Computed values

8-formula-unit CaTiO3 perovskite supercell with 6 Y substituted for Ca and 6 Al for Ti, one quasi-random cell, stress-free
functional: LDA
remark: not checked against measurements; the perovskite cell's tilts and polarity may come from its cation order
energy relative to 0.25 perovskite CaTiO3 + 0.75 perovskite YAlO3: 49.1 meV per formula unit